{"formula": "tetragonal Sr4OF6", "sg": "P4_2/nmc", "xc": "TASK", "calculated Eg^dir − Eg (TASK) [eV]": 0.00}
{"formula": "triclinic Ba15Cu8CoO24", "sg": "P1", "xc": "r2SCAN+U", "ρ [g/cm^3]": 6.18, "formation energy ΔEcp relative to the most competing phases [meV/atom]": 44}